a-Al₄₀O₆₀, N interstitial (Nᵢ), averaged over sites; DFT-HSE06 (remark: this method missed its lab check; a learned potential made the glass; often inside a band); unrelaxed charge transition level from E_VBM, -2 → -3 in the -2 geometry 5.33 eV; vertical trap depth below the conduction band edge for q = -2 → -3 0.13 eV
a-Al₂₅Hf₁₂.₅O₆₂.₅, C interstitial (Cᵢ), averaged over sites; DFT-HSE06 (remark: this method missed its lab check; a learned potential made the glass; only 2 of 6 sites gave a value); unrelaxed charge transition level from E_VBM, 0 → -1 in the 0 geometry 5.25 eV; vertical trap depth below the conduction band edge for q = 0 → -1 0.61 eV
amorphous Si2N2O, Sn on Si's site, mean over sites; DFT-HSE06 (remark: this method missed its lab check in oxides; a learned potential made the glass; only 1 of 6 sites gave a value); unrelaxed charge transition level from E_VBM, +1 → 0 in the +1 geometry 1.96 eV; vertical trap depth below the conduction band edge for q = +1 → 0 2.75 eV; unrelaxed charge transition level from E_VBM, 0 → +1 in the 0 geometry -0.85 eV; vertical trap depth below the conduction band edge for q = 0 → +1 5.56 eV
amorphous HfSiO4, Bi on Hf's site, mean over sites; DFT-HSE06 (remark: this method missed its lab check; a learned potential made the glass; only 2 of 6 sites gave a value); unrelaxed charge transition level from E_VBM, 0 → +1 in the 0 geometry 0.13 eV; vertical trap depth below the conduction band edge for q = 0 → +1 5.85 eV
a-Si₃₃.₃₃O₆₆.₆₇, substitutional Mg impurity at the Si site (Mg_Si), averaged over sites; DFT-HSE06 (remark: this method missed its lab check; a learned potential made the glass; HSE06 spreads holes too much in silica; often inside a band); unrelaxed charge transition level from E_VBM, 0 → -1 in the 0 geometry 7.59 eV; vertical trap depth below the conduction band edge for q = 0 → -1 -0.10 eV
a-La₁₈.₁₈Si₁₈.₁₈O₆₃.₆₄, C interstitial (Cᵢ), averaged over sites; DFT-HSE06 (remark: this method missed its lab check; a learned potential made the glass); unrelaxed charge transition level from E_VBM, +1 → +2 in the +1 geometry 1.85 eV; vertical trap depth below the conduction band edge for q = +1 → +2 3.98 eV; unrelaxed charge transition level from E_VBM, +1 → 0 in the +1 geometry 5.31 eV; vertical trap depth below the conduction band edge for q = +1 → 0 0.54 eV; unrelaxed charge transition level from E_VBM, 0 → +1 in the 0 geometry 1.23 eV; vertical trap depth below the conduction band edge for q = 0 → +1 4.61 eV
a-Ge₃₃.₃₃O₆₆.₆₇, substitutional Sb impurity at the Ge site (Sb_Ge), averaged over sites; DFT-HSE06 (remark: this method missed its lab check; a learned potential made the glass); unrelaxed charge transition level from E_VBM, -1 → 0 in the -1 geometry 1.72 eV; vertical trap depth below the conduction band edge for q = -1 → 0 3.50 eV
a-Zr₃₃.₃₃O₆₆.₆₇, substitutional Ir impurity at the Zr site (Ir_Zr), averaged over sites; DFT-HSE06 (remark: this method missed its lab check; a learned potential made the glass); unrelaxed charge transition level from E_VBM, -3 → -2 in the -3 geometry 2.49 eV; vertical trap depth below the conduction band edge for q = -3 → -2 2.72 eV
amorphous Hf2Si2O5N2, interstitial C, mean over sites; DFT-HSE06 (remark: this method missed its lab check in oxides; a learned potential made the glass; only 1 of 6 sites gave a value); unrelaxed charge transition level from E_VBM, +2 → +3 in the +2 geometry -0.74 eV; vertical trap depth below the conduction band edge for q = +2 → +3 5.38 eV
a-La₄₀O₆₀, substitutional vanadium impurity at the La site, averaged over sites; DFT-HSE06 (remark: this method missed its lab check; a learned potential made the glass); unrelaxed charge transition level from E_VBM, +2 → +1 in the +2 geometry 3.85 eV; vertical trap depth below the conduction band edge for q = +2 → +1 0.91 eV; unrelaxed charge transition level from E_VBM, +1 → +2 in the +1 geometry 1.17 eV; vertical trap depth below the conduction band edge for q = +1 → +2 3.59 eV; unrelaxed charge transition level from E_VBM, +1 → 0 in the +1 geometry 4.48 eV; vertical trap depth below the conduction band edge for q = +1 → 0 0.30 eV
a-Zr₁₆.₆₇Si₁₆.₆₇O₆₆.₆₇, substitutional Ge impurity at the Si site (Ge_Si), averaged over sites; DFT-HSE06 (remark: this method missed its lab check; a learned potential made the glass; only 3 of 6 sites gave a value); unrelaxed charge transition level from E_VBM, +1 → 0 in the +1 geometry 2.42 eV; vertical trap depth below the conduction band edge for q = +1 → 0 3.18 eV
amorphous InGaZnO4, interstitial H, mean over sites; DFT-HSE06 (remark: this method missed its lab check; a learned potential made the glass); unrelaxed charge transition level from E_VBM, -1 → 0 in the -1 geometry 0.54 eV; vertical trap depth below the conduction band edge for q = -1 → 0 2.13 eV